Simulation summary

V_Si near the SiO₂/Si₀.₇₅Ge₀.₂₅(001) interface (Si₀.₇₅Ge₀.₂₅ pseudomorphic to Si), 3.3 Å deep in Si₀.₇₅Ge₀.₂₅ from interface 2, site coordinated by 1 Ge and 3 Si; HSE06 (remark: one site in one model; one charge is only metastable; the defect moves or rebonds away from this site; a nearby site is lower; a lower state of another sort isn't counted; this method missed its lab check; includes rebonding); vertical charge transition level above the Si₀.₇₅Ge₀.₂₅ VBM (charge 0 → -1) 0.89 eV; vertical charge transition level above the Si₀.₇₅Ge₀.₂₅ VBM (charge -1 → 0) 0.73 eV; configuration-coordinate difference ΔQ between the 0 and -1 charge states 13.8 amu^½ Å